reaction Ru(C6H6)* → Ru(cyclo[CCHCHCHCHCH])* + H* on Ru(10-11) by rev-vdW-DF2 (remark: this method puts whole depositions too far uphill) -> reaction energy at infinite separation of the adsorbed species -0.31 eV
gaseous C2F, name: fluoroethynyl radical by PBE0-D3(BJ)//ωB97X-D3(BJ) (remark: this method's mean absolute error is over its lab check's limit) -> adiabatic electron affinity (EA_a) 3.05 eV
gaseous GeMe2(OH)2 by PBE0-D3(BJ) -> molecular dipole moment 0.78 D, energy of the highest occupied molecular orbital -8.17 eV, computed HOMO-LUMO energy gap 7.74 eV, zero-point vibrational energy 264.9 kJ mol⁻¹, S⦵(298 K) 380 J/(mol K), strongest IR band position (harmonic) 688 cm^-1
gas-phase reaction LaMe3 + NH3 → LaMe2(NH2) + CH4 by ωB97M-V//PBE0-D3(BJ) (remark: not checked against measurements) -> reaction enthalpy at 298 K -121.0 kJ mol⁻¹, G(products) − G(reactants) at 298 K and 1 bar -119 kJ mol⁻¹, G(products) − G(reactants) at 500 K and 1 bar -118 kJ mol⁻¹, G(products) − G(reactants) at 700 K and 1 bar -117 kJ mol⁻¹
the gas-phase dissociative electron attachment e⁻ + Ru(allyl)Br → RuBr + allyl⁻ by B2GP-PLYP-D3(BJ)//ωB97X-D3(BJ) (remark: not checked against measurements) -> thermochemical reaction threshold ΔE(0 K) 2.76 eV
pseudomorphic 2 ML Ni/Co(0001) by RPBE (remark: the added element's arrangement is assumed) -> WF 4.87 eV
ScIr3B4 [P63/m], r2SCAN structure by PBEsol + Boltzmann transport with a constant mean free path (remark: the same calculation in r2SCAN missed its lab check) -> effective carrier density derived from the magnitude of the averaged Hall coefficient at 295 K 0.272 ×10²² cm⁻³, carrier Hall mobility normalised to a mean free path of 1 nm at 295 K 4.32 cm2/V·s
Br-covered Cu(100) at a coverage of 7.9 Br atoms/nm², starting from the clean surface, removal of one surface atom as CuBr(g), cell area 1.01 nm² by r2SCAN+rVV10 (remark: not checked against measurements; an upper bound) -> lowest-energy removal cost among the sites examined, any ligands taken off the surface 3.88 eV